compound, space group, system, functional, remark, result, experiment
HgZnS2, Cm, under +0.5% of biaxial strain in the (10-10) plane (on the ordered crystal's own axes), GGA-PBEsol, -, lattice parameter along the a axis 6.801 Å; b-axis lattice constant 3.968 Å; unit-cell edge length c 6.611 Å, -
ReMoW₂Se₄S₄, -, sheet, GGA-PBE, -, largest atomic spin magnetic moment 0.313 μB, -
D0a Ni₃Nb, -, "(100) face, 8.4 Å slab", r²SCAN, -, E_surf 2.39 J/m^2, -
SnZrS₄, Imma, -, MACE-MPA-0+D3(BJ) (machine-learned potential), -, bulk modulus B0 51 GPa, -
ordered MoS₀.₂₅Se₀.₂₅Te₁.₅, Pm, -, DFT-LDA, -, calculated largest spacing between adjacent energy levels near the Fermi level 0.396 eV; calculated occupied-unoccupied gap 0.396 eV, -
Pb₂Rh, I4/mcm, "(101) face, 6.6 Å slab", GGA-PBE, doubtful: it includes the strain energy of another functional's geometry, E_surf 0.57 J/m^2, -
In₃P₂Sb, I4̄m2, "(100) face, 6.5 Å slab", HSE, -, calculated min. direct gap 1.320 eV, -
ordered In₀.₅Al₀.₂₅Ga₁.₂₅O₃, P1, -, GGA-PBE, -, formation energy -1.90 eV atom⁻¹, -
ordered LiZnAs₀.₇₅P₀.₂₅, P4̄3m, -, GGA-PBE, -, birefringence Δn (ne − no) 0.000, -
ordered InSb₀.₂₅P₀.₇₅, P4̄3m, -, GFN1-xTB (tight binding), -, bulk modulus B0 62 GPa, -
ordered NiGe₀.₅Si₀.₅, Pmn2₁, "(100) face, 5.0 Å slab", GGA-PBEsol, -, work function 4.63 eV, -
PtBaSb, P6̄m2, "substitutional iron impurity at the platinum site, sublattice concentration 1/8", MACE-MPA-0 (machine-learned potential), -, substitutional energy 1.96 eV, -
Sn2SeS3, P-3m1, "sheet, 2 layers", r2SCAN+D3(BJ), -, average electron effective mass 0.37 m0, -
Pd2TeSe3, P21, "sheet, 2 layers", r²SCAN, doubtful, conduction band minimum below the vacuum level 4.24 eV, -
K, Im3̄m, "substitutional barium dopant, sublattice concentration 1/32", GGA-PBE, -, lattice parameter along the a axis 5.273 Å; avg. dopant–NN distance (8 neighbors) 4.614 Å; ΔV_atom/V_atom -0.291 %, -
ordered Hg₀.₅Zn₀.₅S₀.₅Se₀.₅, P3m1, "substitutional aluminum impurity at the zinc site, sublattice concentration 1/9", GGA-PBEsol, -, lattice parameter along the a axis 4.042 Å; unit-cell edge length c 6.805 Å; avg. dopant–NN distance (4 neighbors) 2.367 Å; ΔV_atom/V_atom 1.215 %, -
wurtzite HgSe, -, "(112̄0) face, 8.9 Å slab", r²SCAN, -, mean distance to the closest neighbouring atom 2.584 Å; vertical distance between the film's topmost and bottommost nuclei 6.984 Å; shortest interatomic distance 2.581 Å, -
wurtzite AlP, P6₃mc, "(101̄0) face, 6.7 Å slab", HSE06@PBE, -, calculated VBM–CBM gap 2.59 eV, bulk AlP (phase not stated): band gap = 2.5 eV (rounded value)
cubic SrSi₂, -, "(001) face, 6.5 Å slab", MACE-MPA-0+D3(BJ) (machine-learned potential), -, E_surf 0.98 J/m^2, -
ZrHfC, Pmn2₁, "substitutional tantalum impurity at the hafnium site, sublattice concentration 1/8", r2SCAN+SOC, doubtful: it includes the strain energy of another functional's geometry, substitutional energy 0.17 eV, -
Ni₃Pt, C2/m, "(001) face, 8.5 Å slab", GGA-PBE, -, average DOS within approximately ±0.2 eV of the Fermi level 1.690 states/eV per atom; spin polarisation in the vicinity of the Fermi level -76.37 %; largest atomic spin magnetic moment 0.823 μB, -
Al₂CoRh, P4/mmm, -, SCAN, -, average DOS within approximately ±0.4 eV of the Fermi level 0.252 states/eV per atom; spin polarisation in the vicinity of the Fermi level 37.42 %; largest atomic spin magnetic moment 0.578 μB, -
ordered Sn₀.₅Si₀.₅O₂, I4̄, "substitutional bismuth impurity at the silicon site, sublattice concentration 1/5", GGA-PBEsol, -, lattice parameter along the a axis 5.390 Å; unit-cell edge length c 7.832 Å; avg. dopant–NN distance (4 neighbors) 2.095 Å; ΔV_atom/V_atom 6.375 %, -
Sc₄YN₅, C2/m, "(100) face, 18.6 Å slab", GGA-PBE, -, conduction band minimum below the vacuum level 3.58 eV, -
SnNa₄S₄, P4̄2₁c, "(001) face, 14.0 Å slab", HSE06@PBE, -, calculated VBM–CBM gap 3.00 eV, "bulk SnNa4S4 (tetragonal, second modification): band gap = 3.25 eV"
W₃TaTi₂, P3m1, "(112̄0) face, 4.5 Å slab", r²SCAN, -, work function 4.57 eV, -
ordered W₀.₅Mo₀.₅Se₂, Pmma, "sheet, 3-layer", PBE+D3(BJ), -, mean distance to the closest neighbouring atom 2.530 Å; thickness between the outermost atoms 16.15 Å; average spacing between neighboring layers 6.392 Å, -
ZnGaInO₄, R3m, "substitutional lead impurity at the gallium site, sublattice concentration 1/4", PBE+D3(BJ), doubtful, total magnetization of the cell 0.018 μB; largest atomic spin magnetic moment 0.003 μB, -
ordered Hf₀.₅Zr₀.₅H₂, C2/m, "neutral zirconium vacancy, supercell size: 24 atoms", GGA-PBE, -, mean outward displacement of first-shell atoms from the defect site 0.012 Å; largest displacement of a host atom 0.024 Å, -
HfSTe, P3m1, "sheet, 3-layer", DFT-LDA, -, average DOS within approximately ±0.2 eV of the Fermi level 0.244 states/eV per atom, -
ordered Hf₀.₅Ti₀.₅SiC₂, P3m1, -, GGA-PBE, -, atomic volume 12.5 Å³ per atom, -
hcp Mg, P6₃/mmc, "(0001) face, 10.3 Å slab", DFT-LDA, doubtful: it includes the strain energy of another functional's geometry, E_surf 0.63 J/m^2, Mg (P63/mmc): mean surface energy = 0.79 J/m²